Computed values

We ran r2SCAN+D3(BJ) on a neutral In vacancy in AuInTe2 (space group Pbcn) (32-atom cell, from the pure elements) (remark: doubtful) and found that its ΔE_f is 2.75 eV. We ran PET-OMat-S (machine-learned potential) on neutral V_S (site 2 of 5) in NbW3S5Se3 (space group P3m1) (36-atom simulation cell, with respect to the elemental phases) (remark: doubtful: it includes the strain energy of another functional's geometry) and found that its ΔE_f is 3.29 eV. When neutral V_Sn (9-fold site) in Ta4Ni5Sn5 (space group I-4) (28-atom simulation cell, with respect to the elemental phases) is calculated with DFT (r2SCAN), the ΔE_f is 4.80 eV. We ran hybrid DFT (HSE06) on a neutral Cr vacancy (next to 9 Cr and 5 V) in V3Cr5 (space group P4/mmm) (32-atom cell, Cr-rich) (remark: doubtful: it includes the strain energy of another functional's geometry) and found that its ΔE_f is 2.92 eV. We ran BEEF-vdW on a neutral Ga interstitial in In2Ga3N5 (space group I-4m2) (50-atom cell, from the pure elements) (remark: doubtful: it includes the strain energy of another functional's geometry) and found that its ΔE_f is 6.31 eV. When a neutral Zr-on-Y antisite in Y2ZrZn3 (space group P-3m1) (36-atom cell, from the pure elements) is calculated with r2SCAN+SOC, the ΔE_f is 0.18 eV. We ran MACE-MPA-0 (machine-learned potential) on a neutral Pt-on-Ru antisite in HfRuPtSi2 (space group I-4m2) (45-atom cell, from the pure elements) and found that its ΔE_f is 0.06 eV. We ran r2SCAN+SOC on a neutral Sc vacancy in ScRuGa (space group P-62m) (27-atom cell, from the pure elements) (remark: doubtful: it includes the strain energy of another functional's geometry) and found that its ΔE_f is 3.53 eV. When neutral V_In in PtPd2In (space group P4/mmm) (32-atom simulation cell, with respect to the elemental phases) is calculated with PET-OMat-S (machine-learned potential), the ΔE_f is 3.18 eV. When neutral V_Hf (site 2 of 2) in Hf4ZrSe10 (space group C2/m) (45-atom simulation cell, with respect to the elemental phases) is calculated with r2SCAN+D3(BJ)-ATM (remark: doubtful: it includes the strain energy of another functional's geometry), the ΔE_f is 7.52 eV. We ran DFT-PBEsol on neutral V_Sn (site 4 of 4) in Sn2Ge3 (space group Cm) (30-atom supercell, Sn-rich conditions) and found that its ΔE_f is 2.42 eV. We ran DFT-PBEsol on a neutral Pb vacancy in InPb2I5 (space group Fmmm) (32-atom cell, from the pure elements) and found that its ΔE_f is 2.72 eV. We ran vdW-DF on neutral V_Ga (site 2 of 3) in Ga3AlN4 (space group R3m) (32-atom simulation cell, with respect to the elemental phases) (remark: doubtful: it includes the strain energy of another functional's geometry) and found that its ΔE_f is 6.52 eV. When neutral V_N (site 2 of 8) in ScGaAl6N8 (space group Pm) (32-atom simulation cell, with respect to the elemental phases) is calculated with DFT (r2SCAN), the ΔE_f is 3.97 eV. We ran r2SCAN+SOC on a neutral Ge-on-Si antisite in Ta4C2SiGe (space group P-6m2) (32-atom cell, from the pure elements) (remark: doubtful: it includes the strain energy of another functional's geometry) and found that its ΔE_f is 0.15 eV. When neutral N_i in Ta3MoS7Se (space group R3m) (36-atom simulation cell, with respect to the elemental phases) is calculated with r2SCAN+D3(BJ), the ΔE_f is 1.49 eV. When neutral V_Nb (next to 2 Ge and 12 Nb) in Nb8Ge (space group Fmmm) (36-atom supercell, Ge-rich conditions) is calculated with r2SCAN+SOC (remark: doubtful: it includes the strain energy of another functional's geometry), the ΔE_f is 2.13 eV. When a neutral Sn vacancy (next to 2 S and 4 Se) in Sn3PtS4Se4 (space group Pm) (24-atom cell, from the pure elements) is calculated with r2SCAN+D3(BJ), the ΔE_f is 4.21 eV. When a neutral N vacancy (4-fold site) in Zr3N4 (space group R-3m) (28-atom cell, N-rich) is calculated with DFT (r2SCAN), the ΔE_f is 2.63 eV. When neutral V_Ge in HfGe3Si2N8 (space group R3m) (28-atom simulation cell, with respect to the elemental phases) is calculated with r2SCAN+SOC (remark: doubtful: it includes the strain energy of another functional's geometry), the ΔE_f is 4.37 eV. When neutral V_N (3-fold site) in SrN6 (space group Fddd) (56-atom supercell, N-rich conditions) is calculated with vdW-DF-cx (remark: doubtful: it includes the strain energy of another functional's geometry), the ΔE_f is 0.82 eV. When neutral V_Ga (site 2 of 2) in Ga2Al5Sb7 (space group R3m) (42-atom simulation cell, with respect to the elemental phases) is calculated with PET-MAD-S 1.6+D3(BJ) (machine-learned potential), the ΔE_f is 2.69 eV. When neutral V_Ga (site 1 of 2) in In2GaAlP4 (space group Pm) (32-atom simulation cell, with respect to the elemental phases) is calculated with DFT (r2SCAN), the ΔE_f is 4.61 eV. When a neutral Au vacancy in Au3In (space group Pm-3m) (32-atom cell, Au-rich) is calculated with OFR2 (remark: doubtful: it includes the strain energy of another functional's geometry), the ΔE_f is 0.12 eV.